HSE06 predicts that InGaAlBSb4 (space group P222, #16) (remark: doubtful: it includes the strain energy of another functional's geometry) has an energy relative to the composition-weighted average of Ga2AlBSb4 and In2AlBSb4 in their P-42m forms of 8.865 meV/atom.